Computed values

ZnCl* → Zn* + Cl* on Mo(110) by rev-vdW-DF2 => Zn-Cl distance in the transition state (breaking bond) 2.83 Å, magnitude of the transition state's imaginary frequency (rigid slab) 81 cm-1, net Bader charge on the adsorbate in the transition state -0.52 e, zero-point correction to the forward barrier -0.01 eV